## a-Ta₂O₅ with 4.7 OH/nm², reaction O-H* + Ti(NMe2)4 → O-Ti(NMe2)3* + HNMe2 (first ligand exchange), 1.27 nm² cell
HSE06-D3(BJ)//r²SCAN+rVV10 results
remark: not checked against measurements; one patch of a glass that a learned potential made
E_ads of the unreacted molecule (negative = bound): -1.51 eV
reaction energy from separated reactants to separated products: -1.91 eV
ΔE_rxn from the separated reactants to the separated products, at the most favourable site found: -1.93 eV
pre-desorption reaction energy, from separated reactants to adsorbed products: -2.26 eV
E_des of the gaseous product: 0.35 eV